DFT results

1. monoclinic As2Se2S [C2/m, no. 12]: r²SCAN with spin–orbit coupling spin splitting of the valence band 0.00 meV, VB spin-splitting coefficient α 0.00 eV Å, conduction band spin-splitting energy 0.00 meV, SOC-induced spin-splitting parameter α (conduction band) 0.00 eV Å
2. Li2CrUSe4 [P2/m]: r2SCAN (ρλ)_max (worst transport axis) 266 ×10⁻¹⁶ Ω m², charge-current spin polarization Pj 100 %
3. rhombohedral potassium sodium protactinium selenide K4NaPa3Se8 [R-3m, no. 166]: r²SCAN+rVV10 local magnetic moment on Pa 1.13 μ_B
4. trigonal mercury indium uranium bromide HgInUBr6 [P-31c, no. 163]: r²SCAN+U ΔE_hull 195 meV atom⁻¹, density 4.47 g/cm^3
5. tetragonal Cs2SnI2Br4 [I4/mmm, no. 139]: r²SCAN+rVV10 formation energy from the elements -1.32 eV atom⁻¹
6. hexagonal cerium gold silicide Ce2AuSi3 [P-6m2, no. 187]: r2SCAN (ρλ)_max (worst transport axis) 33.5 ×10⁻¹⁶ Ω m²
7. monoclinic rubidium aluminum thorium sulfide RbAlThS4 [P2_1/m, no. 11]: r²SCAN+rVV10 effective mass of electrons along the crystallographic b axis 1.2 m₀, conduction-band effective mass at 18° from [10−1] 1.2 m₀, electron effective mass along [101] 3.7 m₀
8. monoclinic calcium ethanedioate (CaC2O4) [C2/m, no. 12]: r2SCAN effective mass of electrons along the crystallographic b axis 3.1 m₀, electron effective mass me* at 15° from c 5.0 m₀, mn* at 15° to the bc-plane normal 10 m₀